r2SCAN+rVV10 predicts that (dimethylamino)dimethyl(3,3,3-trifluoropropyl)silane adsorbed on amorphous HfO₂ with 6.7 OH/nm² (lateral cell area: 1.19 nm²) (remark: not checked against measurements; one patch of a glass that a learned potential made) has a molecular adsorption energy (negative if bound) of -1.37 eV.

rev-vdW-DF2//r2SCAN+rVV10 predicts that tetrakis(dimethylamido)hafnium adsorbed on a full inhibitor layer of 1-octanethiol (bound by OctSH → C8H17S* + ½ H2; 6.1 per nm²) on clean W(110) surface (lateral cell area: 1.48 nm²) (remark: not checked against measurements) has a molecular adsorption energy (negative if bound) of -0.43 eV.

r2SCAN+rVV10 predicts that H2O adsorbed on a full inhibitor layer of diethyl sulfide (bound by Et2S → C2H5S* + C2H5*; 2.5 per nm²) on bare Ru(0001) (1.57 nm² cell) (remark: this method missed its lab check on layers' densities and losses; the reference surface relaxed to a lower form) has a molecular adsorption energy (negative if bound) of -0.55 eV.

rev-vdW-DF2//r2SCAN+rVV10 gives tricarbonyl(trimethylenemethane)ruthenium adsorbed on a full inhibitor layer of (dimethylamino)dimethyl(octyl)silane (bound by SiMe2(nOct)(NMe2) + H* → SiC10H23* + C2H7N; 2.8 per nm²), less one molecule per cell, on amorphous SiO₂ with 4.1 OH/nm² (lateral cell area: 1.45 nm²) (remark: not checked against measurements; one patch of a glass that a learned potential made; the reference layer relaxed to a lower form; the slab has a lower form) a molecular adsorption energy (negative if bound) of -0.62 eV.

rev-vdW-DF2//r2SCAN+rVV10 predicts that bis(ethylcyclopentadienyl)ruthenium adsorbed on a full inhibitor layer of phenylphosphonic acid (bound by PhPO3H2 → PC6H6O3* + ½ H2; 4.5 per nm²) on bare TiN(100) (1.78 nm² cell) (remark: not checked against measurements; its electronic state is in doubt) has a molecular adsorption energy (negative if bound) of -0.67 eV.

optB88-vdW//r2SCAN+rVV10 gives HfCl4 adsorbed on a full inhibitor layer of FC6H4NH2 (bound by FC6H4NH2 → C6H5NF* + ½ H2; 5.4 per nm²), less one molecule per cell, on bare Cu(111) (1.48 nm² cell) (remark: not checked against measurements) a molecular adsorption energy (negative if bound) of -0.54 eV.